Simulation summary

* Pd3 Sr1 Zn2 (P6/mmm): AM05 (remark: doubtful: the cell and its end members may not have kept one structure) E_mix (ref. SrZn5 and SrPd5, both P6/mmm) -339.5 meV per atom